DFT results

DD-PBE0 on HSE06 geometries run on baddeleyite-type hafnium(IV) oxide, Mg_Hf-N_O pair, charge 0, spin 1/2, on the O site with 3 Hf at a mean 2.08 Å, about C1 symmetry, nucleus: O with 3 Hf at 2.14 to 2.18 Å and 1 Mg at 2.29 Å, 2.67 Å from the atom with the most spin finished: isotropic ¹⁷O hyperfine coupling a = -7.15 MHz, axial ¹⁷O hyperfine coupling b (A∥ = a + 2b) = -3.37 MHz, net spin on the atom (in its Voronoi cell) = 0.019 electrons
HSE06 run on alpha-aluminum(III) oxide [R-3c, #167], Ga_Al-V_O pair, charge -1, spin 1/2, about C1 symmetry, nucleus: O with 3 Al at 1.82 to 1.91 Å and 1 Ga at 2.18 Å, 2.18 Å from the atom with the most spin finished: isotropic ¹⁷O hyperfine coupling a = -40.6 MHz, axial ¹⁷O hyperfine coupling b (A∥ = a + 2b) = -3.54 MHz, quadrupole coupling eQVzz/h of ¹⁷O = 1.86 MHz, field-gradient asymmetry η = 0.26, net spin on the atom (in its Voronoi cell) = 0.027 electrons, net s spin on the atom (in its PAW sphere) = 0.004 electrons